Calculated properties

B7N5Sb2 in I-4m2, No. 119; revTPSS (remark: doubtful: it includes the strain energy of another functional's geometry); formation energy from the elements -0.11 eV/atom
CaAgSeCl in R-3m; rVV10; bulk modulus K 36 GPa
KHCl2 in R-3m, No. 166; LDA; V/N 27.9 Å³ per atom
MgZr4InC2 in P-6m2, No. 187; PBEsol; formation energy from the elements -0.64 eV/atom
SbF3 in Cmcm; rVV10 (remark: doubtful: it relaxed to a cell whose proportions differ from the given one's by over 8%; without LO-TO splitting); maximum zone-center phonon frequency (no LO-TO splitting) 407 cm^-1
Cu3InRh2O6 in C2/m, No. 12; PBEsol; transverse sound velocity vt of the polycrystalline aggregate 2.415 km s⁻¹; elastic Debye temperature θD 352.9 K
GaZn2Ge in R3m, No. 160; PET-OMat-S (machine-learned potential); formation energy from the elements 0.14 eV/atom
SiBiTe3 in P-31m, No. 162; PET-OMAD-S+D3(BJ) (machine-learned potential); V/N 29.7 Å³ per atom